3C-SiC in F-43m, Pt on Si's site, net spin 0 μB at charge +2 and 1 μB at charge +1 / DFT-HSE06 (remark: the same atoms are lower as another defect; the carrier changes its orbital on the way; such barriers missed their lab check, and real ones can be far lower) / ΔE_b for e⁻ capture (Marcus), initial charge state +2: 1.34 eV / classical hole-capture energy barrier from the crossing of the configuration-coordinate curves, initial charge +1: 0.17 eV / Marcus barrier for hole capture in charge state +1: 0.14 eV
wurtzite GaN, nearest-neighbor P_N–V_N pair, spin magnetic moments of 0 and 1 μB in charge states +1 and 0, respectively, metastable in charge state +1 / HISS (remark: such barriers missed their lab check, and real ones can be far lower) / ΔE_b for e⁻ capture (Marcus), initial charge state +1: 0.00 eV / classical hole-capture energy barrier from the crossing of the configuration-coordinate curves, initial charge 0: 1.98 eV / Marcus barrier for hole capture in charge state 0: 1.60 eV
2H-WS2, N_S, M_tot = 1 μ_B at q = 0, M_tot = 0 μ_B at q = -1 / HISS (remark: such barriers missed their lab check, and real ones can be far lower) / Marcus barrier for hole capture in charge state -1: 0.25 eV
bixbyite In2O3 in Ia-3, Re on In's site, on the In site with 6 O neighbours at a mean 2.19 Å, net spin 0 μB at charge +4 and 1 μB at charge +3 / DFT-HSE06 (remark: such barriers missed their lab check, and real ones can be far lower) / ΔE_b for e⁻ capture (Marcus), initial charge state +4: 0.39 eV
low quartz (SiO2), nearest-neighbor C_Si–V_O pair, spin magnetic moments of 1 and 0 μB in charge states +1 and 0, respectively, metastable in charge state +1 / DFT-r2SCAN (remark: one charge is never the lowest (negative U); other motions may carry the capture; one vibration describes it poorly; from an extrapolated curve; such barriers missed their lab check, and real ones can be far lower) / ΔE_b for e⁻ capture (Marcus), initial charge state +1: 0.12 eV
c-Si, nearest-neighbor Zn_Si–Cr_i pair, M_tot = 3 μ_B at q = +1, M_tot = 4 μ_B at q = 0 / DFT-HSE06 (remark: such barriers missed their lab check, and real ones can be far lower) / ΔE_b for e⁻ capture (Marcus), initial charge state +1: 1.03 eV / classical hole-capture energy barrier from the crossing of the configuration-coordinate curves, initial charge 0: 0.29 eV / Marcus barrier for hole capture in charge state 0: 0.24 eV
beta-Ga2O3, Mo_Ga, Ga site type: 6 × O at mean 2.00 Å, spin polarization 2 μB at q = +1 and 3 μB at q = 0 / DFT-HSE06 (remark: the host also self-traps holes; such barriers missed their lab check, and real ones can be far lower) / Marcus barrier for hole capture in charge state 0: 1.17 eV
cubic GaP, As_Ga, M_tot = 0 μ_B at q = 0, M_tot = 1 μ_B at q = -1 / DFT-HSE06 (remark: other motions may carry the capture; the carrier changes its orbital on the way; from an extrapolated curve; such barriers missed their lab check, and real ones can be far lower) / Marcus barrier for hole capture in charge state -1: 1.14 eV